Calculated properties

- Ca2Mg4Zn, (0001) film, about 15 Å thick (on the ordered crystal's own axes), with Cd for the outermost Mg: GGA-PBEsol electronic DOS in a window of about ±0.2 eV centered on the Fermi energy 0.662 states/eV per atom
- Mg4ZnSn3(110) slab [No. 123], 4.5 Å film: r²SCAN (remark: doubtful) electronic DOS in a window of about ±0.2 eV centered on the Fermi energy 0.431 states/eV per atom